DFT results

PBE0-D3(BJ)/SMD//B3LYP-D4 gives the aqueous cleavage of the Si-N bond of SiF3-NH2 (a cluster model of silicon nitride) by F⁻ (3 further explicit waters, etchant at 1 mol/L, associative path) (remark: this method missed its lab check; the change with temperature is unreliable; ωB97M-V's Si-N barriers are far below those from measured etch rates) a log10 of the reaction rate per bond in 1/s from the Eyring equation at 80 °C with 1 M etchant of 6.2.